Computed values

When the (001) surface of α-ZrSi (Pnma) (5.3 Å film) is calculated with r²SCAN, the E_surf is 2.37 J m⁻².

When the (100) surface of SrCu2As2 (I4/mmm) (4.1 Å film) is calculated with SevenNet-0 (machine-learned potential), the E_surf is 0.63 J m⁻².

We ran GGA-PBE on the HfSnO4(010) surface (P2_1/m, no. 11) (t_film = 3.5 Å) and found that its E_surf is 0.81 J m⁻².

When the cadmium germanium nitride(11-20) surface (P3m1, no. 156) (t_film = 6.6 Å) is calculated with WC (remark: doubtful: it includes the strain energy of another functional's geometry), the E_surf is 0.79 J m⁻².

When the CoCu2(001) surface (I4/mmm, no. 139) (t_film = 22.0 Å) is calculated with LDA (remark: doubtful: it includes the strain energy of another functional's geometry), the E_surf is 2.05 J m⁻².

When the (001) surface of rock-salt ZnO (Fm-3m) (4.3 Å film) is calculated with PBEsol+D3, the E_surf is 1.36 J m⁻².

When the SnGe2SeTe2(11-20) surface (P3m1, no. 156) (t_film = 4.2 Å) is calculated with GGA-PBEsol, the E_surf is 0.28 J m⁻².

When the In2AlP3(10-10) surface (P-3m1, no. 164) (t_film = 13.0 Å) is calculated with CHGNet 0.3.0 (machine-learned potential), the E_surf is 0.12 J m⁻².

When the CoNiGeSi(001) surface (P2_1/m, no. 11) (t_film = 17.6 Å) is calculated with GGA-PBEsol, the E_surf is 1.95 J m⁻².

We ran GGA-PBEsol on the MnCo(11-20) surface (P-6m2, no. 187) (t_film = 7.3 Å) (remark: doubtful) and found that its E_surf is 3.29 J m⁻².

When the Rb2NiTe2(010) surface (Immm, no. 71) (t_film = 16.3 Å) is calculated with GGA-PBE, the E_surf is 0.32 J m⁻².

When the rutile germanium oxide(110) surface (P4_2/mnm, no. 136) (t_film = 6.3 Å) is calculated with AM05 (remark: doubtful: it includes the strain energy of another functional's geometry), the E_surf is 0.72 J m⁻².